Simulation summary

Na<sub>4</sub>UO<sub>5</sub> (I4/m), Na<sub>i</sub><sup>0</sup> defect, supercell size: 40 atoms by r²SCAN → total spin magnetic moment of the cell 1 μ_B, highest spin moment of any atom 0.288 μ_B
Fe<sub>4</sub>Co<sub>2</sub>SnSi (P-4m2), Ru<sub>Fe</sub> defect (13-fold site), 1-in-16 replacement by r2SCAN+rVV10 → energy of substitution -0.45 eV
InAsO4 (I41/amd), (100) surface, 10.3 Å film by GAM → valence band maximum below the vacuum level 7.68 eV
ScIr<sub>2</sub>Ga<sub>4</sub> (R-3m), (0001) slab, t<sub>film</sub> = 13.8 Å by HSE06 → density of states within about 0.2 eV of the Fermi energy 0.409 states/eV per atom
WMoSTeSe2 (Cm) by PET-OMat-S+D3(BJ) (machine-learned potential) → shear modulus (VRH average) 30.45 GPa, VRH Young's modulus 76.07 GPa, max. Γ phonon freq. (computed cell) 389.2 1/cm, energy of mixing ΔE<sub>mix</sub> (reference states: WMoSSe<sub>3</sub> and WMoSTe<sub>3</sub>, both in space group Pm) -0.859 meV atom⁻¹, ν<sub>H</sub> 0.249
Cd<sub>7</sub>HgSe<sub>7</sub>Te (P3m1), Au<sub>Cd</sub> defect (site 1 of 7), 1-in-21 replacement by PBEsol → energy of substitution 1.94 eV
Tl<sub>3</sub>ClBr<sub>2</sub> (Immm), (001) slab, t<sub>film</sub> = 13.7 Å by HSE06 → valence band maximum below the vacuum level 6.07 eV
Hg<sub>3</sub>S<sub>2</sub>Se (P3m1) by PET-OMat-S+D3(BJ) (machine-learned potential) → wavenumber of the lowest-lying optical phonon at the Brillouin zone centre (negative if imaginary) 20.59 1/cm
Pd4Au5 (I4/mmm) by HISS → density of states within about 0.2 eV of the Fermi energy 0.232 states/eV per atom
ordered Mg<sub>0.4</sub>Cd<sub>0.6</sub>Te (Imm2), (100) slab, t<sub>film</sub> = 6.9 Å by HISS → valence band maximum below the vacuum level 6.21 eV
Sc2S3 (Fddd), Te substituting for S (site 1 of 2), 1 in 24 by r²SCAN → lattice parameter a 7.416 Å, unit-cell parameter b 10.58 Å, unit-cell parameter c 22.16 Å, mean dopant-site bond length (CN = 4) 2.843 Å, ΔV<sub>atom</sub>/V<sub>atom</sub> 1.761 %
La<sub>2</sub>CrGa<sub>6</sub> (Fm-3m) by PET-OMat-S (machine-learned potential) (remark: not the ground state; without LO-TO splitting) → ω<sub>max</sub>(Γ) 223 1/cm
Ge4Sb4S5Te5 (P1), Cl substituting for S (site 4 of 5), 1 in 10 by rVV10 → computed energy gap between occupied and unoccupied states 0.000 eV
Y2Pt2In3 (C2/m), (001) surface, 13.6 Å film by r2SCAN+SOC → density of states within about 0.2 eV of the Fermi energy 0.555 states/eV per atom
CaRhZn (C2/m), Rh<sub>Zn</sub><sup>0</sup> defect, 36 atoms per supercell, pure elements as reference by HSE06 (remark: doubtful: it includes the strain energy of another functional's geometry) → defect formation enthalpy ΔH<sub>f</sub> -0.07 eV
MgZn<sub>5</sub>S<sub>3</sub>Se<sub>3</sub> (Cm), Au<sub>Zn</sub> defect (site 4 of 5), 1-in-15 replacement by r2SCAN+D3(BJ)-ATM → computed maximum gap around the Fermi energy 1.850 eV, computed energy gap between occupied and unoccupied states 0.000 eV